r2SCAN predicts that N-for-Si substitution near the SiO2/Si(001) interface (1.5 Å inside Si, measured from interface 2, 2 O + 2 Si bonded) (remark: one site in one model; a nearby site is lower; a lower state of another sort isn't counted; includes a wider rearrangement of the stack; its rebonding leaves an atom further out short of a bond; the same calculation in HSE06 missed its lab check) has a Fermi energy relative to the Si VBM at which charge states 0 and -1 are equally stable of 0.20 eV.